Computed values

According to DD-PBE0 on HSE06 geometries, Fe on Si's site in 4H-SiC (space group P63mc) (4H polytype, charge -1, spin 5/2, on the hexagonal site of Si, about C3v symmetry) has a sum of C atomic spin populations of 0.86 electrons, a sum of Fe atomic spin populations of 3.83 electrons and a sum of Si atomic spin populations of 0.31 electrons.